Simulation summary

At the r2SCAN level, PrPt5 (P6/mmm) shows a width of hyperbolic range of 0.00 eV and a mean interband ε2 from 800 to 2500 nm of 42.
According to r2SCAN, TiTa4W3 (Pmmm) has a width of hyperbolic range of 0.00 eV and a mean interband ε2 from 800 to 2500 nm of 49.
At the r2SCAN level, PtMg₂Sr₂ (C2/c, No. 15) shows a width of hyperbolic range of 0.00 eV and a mean interband ε2 from 800 to 2500 nm of 35.
At the r2SCAN level, GaAgSr (P6̄m2, No. 187) shows a width of hyperbolic range of 0.00 eV and a mean interband ε2 from 800 to 2500 nm of 20.